Ni-Co compound Ni3Co7 in C2/m; SOGGA11; magnetic moment 1.3 μB/atom
MgZn3SSe3 in P3m1; DFT (PBEsol); conduction-band effective mass 0.13 m₀
Ba-Pt-Au compound Ba4PtAu in C2/m; DFT (r2SCAN); volume 48 Å³/atom
ZrPdSi (zirconium palladium silicide) in Pnma, +4.5% biaxial strain in the (001) plane, other dimensions held; hybrid DFT (HSE06); E_strained − E_unstrained 72.16 meV per atom; average in-plane normal stress (+ tensile, − compressive) 14.03 GPa
ordered TiBr2.5Cl0.5 in Amm2; DFT (PBEsol) (remark: doubtful: it includes the strain energy of another functional's geometry); formation energy per atom -1.5 eV/atom
Ir-Pt-Ni compound Ir2PtNi in P4/mmm; optB88-vdW (remark: doubtful: it includes the strain energy of another functional's geometry); formation energy per atom 0.1 eV/atom
Li2YLuS4 (lithium yttrium lutetium sulfide) in I-4m2; r2SCAN-L; threshold energy for strong absorption (10 per micrometer) 3.233 eV; reflectivity at 589 nm 20.59 %; index of refraction at 589 nm 2.661; extinction coefficient k at 589 nm 0.000; index of refraction at 193 nm 2.309; extinction coefficient k at 193 nm 1.269
Pb3Si3C8 in R3m, on the lattice of Ge3Si3C8; DFT (r2SCAN) (remark: doubtful: the average over energy may be far from the value at the Fermi level itself, and can even change the other way); electronic DOS in a window of about ±0.4 eV centered on the Fermi energy 0.074 states/eV per atom
Cs2La2TeSe3 in P3m1; DFT (r2SCAN); reciprocal of the direction-averaged inverse hole effective mass 0.784 m₀
PdRb2F3I in Amm2; SevenNet-l3i5 (machine-learned potential); K0 15 GPa
Pd4Cd3Al in I4/mmm; DFT (r2SCAN) (remark: doubtful); K0 121 GPa
K5H4Cl in R-3m; DFT (PBEsol); lowest q = 0 optical phonon frequency ν_opt (minus sign if imaginary) 46.84 1/cm